r2SCAN+rVV10 run on K2MnBr5 (I4mm) finished: lowest optical vibration at Γ = 4 cm⁻¹